DFT results

| compound | space group | system | theory | substitutional energy [eV] |
|---|---|---|---|---|
| Nb3B4 | C2/m | C_{B} (3-fold site), 1-in-20 replacement | PBEsol | 2.19 |